Calculated properties

According to DFT-r2SCAN, ScHf3N4 [Pm-3m, cubic] has a D(E_F) of 0.26 per eV per atom.

At the DFT-r2SCAN level, Sr2Rh3Ge2 [Pmma, orthorhombic] shows a D(E_F) of 0.50 per eV per atom.